Task: estimate the DFT-r2SCAN result for a missing arsenic atom paired with sulfur substituting for arsenic in cubic GaAs (N↑ − N↓ equivalent to 1 μB at q = +1 and 0 μB at q = 0) (remark: one charge is never the lowest (negative U); such energies were too low in their lab check).
Answer: photon energy of vertical emission on electron capture at charge +1, if radiative 0.49 eV and E<sub>opt</sub> (vertical), hole photoionization to the valence band from charge +1 0.47 eV

Q: What does DD-r²SCAN give for Ta on Hf's site next to interstitial H in HfZrO4 (Pc) (net spin 1 μB at charge +1 and 0 μB at charge 0, in a metastable form at charge +1) (remark: one charge is never the lowest (negative U); a lower electronic state was found; the host also self-traps holes; such values missed their lab check)?
A: The vertical transition energy for radiative hole capture, initial charge state 0 is 0.93 eV.

Task: estimate the DD-r²SCAN result for a molybdenum interstitial in α-Al<sub>2</sub>O<sub>3</sub> (R-3c, no. 167) (N↑ − N↓ equivalent to 1 μB at q = +5 and 2 μB at q = +4) (remark: the same atoms are lower as another defect; an unsure charge correction; such values missed their lab check).
Answer: photon energy of vertical emission on electron capture at charge +5, if radiative 7.71 eV, vertical excitation energy from the defect level to the CBM, initial charge state +4 10.04 eV, vertical transition energy for radiative hole capture, initial charge state +4 0.11 eV and E<sub>opt</sub> (vertical), hole photoionization to the valence band from charge +5 2.44 eV

Task: estimate the DFT-r2SCAN result for a missing oxygen atom paired with barium substituting for hafnium in monoclinic HfO<sub>2</sub> (P2<sub>1</sub>/c, no. 14) (O site with 3 Hf ligands, mean bond length 2.08 Å, net spin moment 1 μB when the charge is -1 and 0 μB when it is -2) (remark: the host also self-traps holes; such energies were too low in their lab check).
Answer: vertical transition energy for radiative hole capture, initial charge state -2 3.55 eV

Task: estimate the HISS result for niobium substituting for magnesium in periclase (MgO) (N↑ − N↓ equivalent to 0 μB at q = +3 and 1 μB at q = +2) (remark: such values missed their lab check).
Answer: photon energy of vertical emission on electron capture at charge +3, if radiative 3.40 eV, vertical excitation energy from the defect level to the CBM, initial charge state +2 6.10 eV, vertical transition energy for radiative hole capture, initial charge state +2 1.71 eV and E<sub>opt</sub> (vertical), hole photoionization to the valence band from charge +3 4.41 eV

Q: What does DFT-r2SCAN give for N on O's site next to a vacancy of O in bixbyite In2O3 (Ia-3) (net spin 1 μB at charge +2 and 0 μB at charge +1, in a metastable form at charge +1) (remark: one charge is never the lowest (negative U); such energies were too low in their lab check)?
A: The photon energy of vertical emission on electron capture at charge +2, if radiative is 0.26 eV.

Q: What does DD-r²SCAN give for a nitrogen interstitial paired with nitrogen substituting for carbon in 4H-SiC (quasi-cubic (k) C site, total magnetic moment 1 μB for q = +1 and 0 μB for q = 0, metastable configuration for q = 0) (remark: it has rearranged away from the named sites; such values missed their lab check)?
A: The photon energy of vertical emission on electron capture at charge +1, if radiative is 0.75 eV, the vertical excitation energy from the defect level to the CBM, initial charge state 0 is 3.03 eV, the vertical transition energy for radiative hole capture, initial charge state 0 is 0.47 eV and the E<sub>opt</sub> (vertical), hole photoionization to the valence band from charge +1 is 2.75 eV.

Q: What does DFT-r2SCAN give for a substitutional tin atom paired with a substitutional gold atom in diamond cubic Si (N↑ − N↓ equivalent to 2 μB at q = +1 and 1 μB at q = 0) (remark: the spin is unsure; a lower electronic state was found; such energies were too low in their lab check)?
A: The photon energy of vertical emission on electron capture at charge +1, if radiative is 0.50 eV, the vertical excitation energy from the defect level to the CBM, initial charge state 0 is 0.71 eV, the vertical transition energy for radiative hole capture, initial charge state 0 is 0.06 eV and the E<sub>opt</sub> (vertical), hole photoionization to the valence band from charge +1 is 0.27 eV.